Simulation summary

Measurements on unstrained ZnTe (zincblende, F-43m) find a hole mass of 0.65 m_e. r2SCAN gives ZnTe (F-43m) (+3.38% shear strain between [110] and [001]) a hole conductivity effective mass (directional harmonic mean) of 0.243 m₀, an elastic strain energy of 3.528 meV/atom and a stress in shear of 1.138 GPa. r2SCAN0 predicts that F2H2OV2 (C2/c, no. 15) (+3.6% shear strain between [010] and [001]) has a largest on-site spin moment of 1.968 μ_B. PBEsol+DMFT gives Co2Ge2PdPt (Amm2, no. 38) (at 1.5 GPa) a maximum dynamically screened moment of a d shell in the paramagnetic state of 0.738 μ_B, a maximum instantaneous local moment of a d shell of 1.536 μ_B and a quasiparticle mass renormalisation of 2.380. LDA predicts that Co3Cu (P-6m2, no. 187) (remark: doubtful: the average over energy may be far from the value at the Fermi level itself, and can even change the other way) has an electronic DOS in a window of about ±0.2 eV centered on the Fermi energy of 0.998 states/eV per atom. B3LYP predicts that La4SnPbO10 (P2/m) (+4.5% uniaxial strain along [010], other dimensions held) has a theoretical band gap of 2.74 eV. SevenNet-l3i5 (machine-learned potential) predicts that BPd3Sm (Pm-3m, no. 221) has an enthalpy of formation of -0.59 eV/atom. HSE06 predicts that CsHgLiTe2 (I-4m2, no. 119) has an enthalpy of formation of -0.91 eV/atom. PET-OMat-S (machine-learned potential) gives AuCo4Tb (F-43m, no. 216) a longitudinal wave speed cL in a polycrystal of 4.208 km/s, a transverse acoustic velocity vT in polycrystalline form of 2.070 km/s and a θD from the mean sound velocity of 284.3 K. MACE-MPA-0 (machine-learned potential) gives La2Cu2Se5 (P42/m) (remark: without LO-TO splitting) a highest-frequency Γ mode without LO–TO splitting of 204 cm^-1. LDA predicts that InMn2Pt (F-43m, no. 216) has an electronic DOS in a window of about ±0.2 eV centered on the Fermi energy of 0.679 states/eV per atom, an average band velocity magnitude at EF of 3.070 10⁵ m/s, a spin polarization near the Fermi level of -15.67 % and a largest on-site spin moment of 3.400 μ_B. OFR2 gives Ge2LaRu2Sr (P4mm, no. 99) an electronic DOS in a window of about ±0.2 eV centered on the Fermi energy of 0.739 states/eV per atom. PET-OMAD-S (machine-learned potential) predicts that CdMg3Se8Zn4 (P3m1, no. 156) has a stiffness matrix element C44 of 14.99 GPa, a ν (Hill average) of 0.344, a longitudinal wave speed cL in a polycrystal of 4.138 km/s, a transverse acoustic velocity vT in polycrystalline form of 2.019 km/s and a θD from the mean sound velocity of 232.7 K. SevenNet-0 (machine-learned potential) gives Ba3GaIn2Mg3 (P-62m, no. 189) (+1% biaxial strain in the (11-20) plane) an elastic strain energy of 0.576 meV/atom and a ⟨σ∥⟩ (tension positive) of 0.286 GPa. MACE-MPA-0 (machine-learned potential) predicts that Co2HfIr2Tl2Zr (P-4m2, no. 115) has a stiffness matrix element C44 of 87.43 GPa, a ν (Hill average) of 0.394, a longitudinal wave speed cL in a polycrystal of 3.847 km/s, a transverse acoustic velocity vT in polycrystalline form of 1.611 km/s and a θD from the mean sound velocity of 211.7 K. PBEsol gives CoPd2Rh2 (I4/mmm, no. 139) (on the lattice of CoPt2Pd2) a magnetic moment per atom of 0.61 μ_B/atom. r2SCAN+D3(BJ) gives C12H18Cd2Cl4N6S2 (P-1, no. 2) a bulk modulus B of 14 GPa. PBEsol predicts that Sc6Se5 (C2/m, no. 12) has an a-axis length of 6.523 Å, a lattice parameter b of 11.27 Å, a cell length c of 6.535 Å, a density ρ of 4.872 g/cm3, a mean nearest-neighbour distance of 2.642 Å and an angle β between the conventional lattice vectors a and c of 109.5 deg. r2SCAN+D3(BJ) predicts that carbon diselenide (Pbcn, no. 60) (at 6 GPa) has an average volume per atom of 21.2 Å³ per atom. PBEsol predicts that ScAl2GeNO (R-3m) has an average volume per atom of 13.8 Å³ per atom. PBEsol gives Se5SrY4 (R-3m, no. 166) (+1.5% shear strain between [0001] and [1-100]) a theoretical band gap of 0.00 eV. MS-B86bl predicts that BiCaFe2O6 (R3, no. 146) (spins ferromagnetic) has a magnetic moment per atom of 0.83 μ_B/atom. PBE0@PBE gives BeCd2S2Se (Imm2, no. 44) a theoretical band gap of 3.22 eV. r2SCAN+D3(BJ) predicts that C2H6Zn (P21/c) has an a-axis length of 6.905 Å, a lattice parameter b of 7.055 Å, a cell length c of 7.870 Å, a density ρ of 1.902 g/cm3, a mean nearest-neighbour distance of 1.185 Å and an angle β between the conventional lattice vectors a and c of 119.6 deg. HSE06 predicts that FeMg2NPd (P4/mmm, no. 123) has a magnetic moment per atom of 0.61 μ_B/atom.